Computed values

Task: estimate the G0W0@ωB97X-D3(BJ)//ωB97X-D3(BJ) result for gaseous SiClI2 (name: chlorodiiodosilyl radical) (remark: not checked against measurements).
Answer: ionisation energy of occupied level 7, counted from the highest, degenerate levels grouped 11.5 eV, ionisation energy of occupied level 8, counted from the highest, degenerate levels grouped 11.7 eV, ionisation energy of occupied level 9, counted from the highest, degenerate levels grouped 12.7 eV, ionisation energy of occupied level 10, counted from the highest, degenerate levels grouped 13.2 eV, ionisation energy of occupied level 11, counted from the highest, degenerate levels grouped 13.4 eV and ionisation energy of occupied level 12, counted from the highest, degenerate levels grouped 13.8 eV

Q: What does G0W0@ωB97X-D3(BJ)//ωB97X-D3(BJ) give for gaseous Si3Cl8 (name: octachlorotrisilane)?
A: The ionisation energy of occupied level 7, counted from the highest, degenerate levels grouped is 13.3 eV, the ionisation energy of occupied level 8, counted from the highest, degenerate levels grouped is 14.5 eV, the ionisation energy of occupied level 9, counted from the highest, degenerate levels grouped is 14.6 eV, the ionisation energy of occupied level 10, counted from the highest, degenerate levels grouped is 15.0 eV, the ionisation energy of occupied level 11, counted from the highest, degenerate levels grouped is 17.1 eV and the ionisation energy of occupied level 12, counted from the highest, degenerate levels grouped is 18.0 eV.

Q: What does G0W0@ωB97X-D3(BJ)//ωB97X-D3(BJ) give for gaseous GeF4(NH3) (name: amminetetrafluorogermanium)?
A: The ionisation energy of occupied level 7, counted from the highest, degenerate levels grouped is 19.4 eV.

Task: estimate the G0W0@ωB97X-D3(BJ)//ωB97X-D3(BJ) result for gaseous CoH2Cl (name: chlorodihydridocobalt) (remark: not checked against measurements; a ground state's spin is unsure; a species has a lower, rearranged form).
Answer: ionisation energy of occupied level 7, counted from the highest, degenerate levels grouped 13.5 eV and ionisation energy of occupied level 8, counted from the highest, degenerate levels grouped 24.2 eV

Task: estimate the G0W0@ωB97X-D3(BJ)//ωB97X-D3(BJ) result for gaseous AsCl2(NiPr2) (name: dichloro(diisopropylamino)arsine).
Answer: ionisation energy of occupied level 7, counted from the highest, degenerate levels grouped 12.5 eV, ionisation energy of occupied level 8, counted from the highest, degenerate levels grouped 12.7 eV, ionisation energy of occupied level 9, counted from the highest, degenerate levels grouped 13.0 eV, ionisation energy of occupied level 10, counted from the highest, degenerate levels grouped 13.3 eV, ionisation energy of occupied level 11, counted from the highest, degenerate levels grouped 13.7 eV and ionisation energy of occupied level 12, counted from the highest, degenerate levels grouped 13.8 eV

Q: What does G0W0@ωB97X-D3(BJ)//ωB97X-D3(BJ) give for gaseous AlMe(nPr) (name: methyl(propyl)aluminium) (remark: not checked against measurements)?
A: The ionisation energy of occupied level 7, counted from the highest, degenerate levels grouped is 13.0 eV, the ionisation energy of occupied level 8, counted from the highest, degenerate levels grouped is 13.1 eV, the ionisation energy of occupied level 9, counted from the highest, degenerate levels grouped is 13.8 eV, the ionisation energy of occupied level 10, counted from the highest, degenerate levels grouped is 15.2 eV, the ionisation energy of occupied level 11, counted from the highest, degenerate levels grouped is 15.7 eV and the ionisation energy of occupied level 12, counted from the highest, degenerate levels grouped is 19.3 eV.

Task: estimate the G0W0@ωB97X-D3(BJ)//ωB97X-D3(BJ) result for gaseous AgS (name: silver monosulfide) (remark: not checked against measurements).
Answer: ionisation energy of occupied level 7, counted from the highest, degenerate levels grouped 13.4 eV, ionisation energy of occupied level 8, counted from the highest, degenerate levels grouped 19.4 eV and ionisation energy of occupied level 9, counted from the highest, degenerate levels grouped 20.6 eV

Q: What does G0W0@ωB97X-D3(BJ)//ωB97X-D3(BJ) give for gaseous Se(SiMe3) (name: (trimethylsilyl)selenium) (remark: not checked against measurements)?
A: The ionisation energy of occupied level 7, counted from the highest, degenerate levels grouped is 11.6 eV, the ionisation energy of occupied level 8, counted from the highest, degenerate levels grouped is 13.8 eV, the ionisation energy of occupied level 9, counted from the highest, degenerate levels grouped is 14.1 eV, the ionisation energy of occupied level 10, counted from the highest, degenerate levels grouped is 14.7 eV, the ionisation energy of occupied level 11, counted from the highest, degenerate levels grouped is 15.7 eV and the ionisation energy of occupied level 12, counted from the highest, degenerate levels grouped is 20.3 eV.

Task: estimate the G0W0@ωB97X-D3(BJ)//ωB97X-D3(BJ) result for gaseous GeMe2(OH)2 (name: dihydroxydimethylgermane).
Answer: ionisation energy of occupied level 7, counted from the highest, degenerate levels grouped 14.7 eV, ionisation energy of occupied level 8, counted from the highest, degenerate levels grouped 16.8 eV and ionisation energy of occupied level 9, counted from the highest, degenerate levels grouped 18.2 eV

Task: estimate the G0W0@ωB97X-D3(BJ)//ωB97X-D3(BJ) result for gaseous GaCl(NEt2) (name: chloro(diethylamido)gallium) (remark: not checked against measurements).
Answer: ionisation energy of occupied level 7, counted from the highest, degenerate levels grouped 12.4 eV, ionisation energy of occupied level 8, counted from the highest, degenerate levels grouped 12.8 eV, ionisation energy of occupied level 9, counted from the highest, degenerate levels grouped 13.2 eV, ionisation energy of occupied level 10, counted from the highest, degenerate levels grouped 13.7 eV, ionisation energy of occupied level 11, counted from the highest, degenerate levels grouped 13.8 eV and ionisation energy of occupied level 12, counted from the highest, degenerate levels grouped 14.2 eV

Q: What does G0W0@ωB97X-D3(BJ)//ωB97X-D3(BJ) give for gaseous Ga(OH2) (name: aquagallium) (remark: not checked against measurements)?
A: The ionisation energy of occupied level 7, counted from the highest, degenerate levels grouped is 25.4 eV, the ionisation energy of occupied level 8, counted from the highest, degenerate levels grouped is 32.8 eV and the ionisation energy of occupied level 9, counted from the highest, degenerate levels grouped is 33.5 eV.

Task: estimate the G0W0@ωB97X-D3(BJ)//ωB97X-D3(BJ) result for gaseous V(vinyl)Cl3 (name: trichloro(vinyl)vanadium) (remark: not checked against measurements).
Answer: ionisation energy of occupied level 7, counted from the highest, degenerate levels grouped 12.5 eV, ionisation energy of occupied level 8, counted from the highest, degenerate levels grouped 12.8 eV, ionisation energy of occupied level 9, counted from the highest, degenerate levels grouped 13.1 eV, ionisation energy of occupied level 10, counted from the highest, degenerate levels grouped 13.2 eV, ionisation energy of occupied level 11, counted from the highest, degenerate levels grouped 13.7 eV and ionisation energy of occupied level 12, counted from the highest, degenerate levels grouped 13.7 eV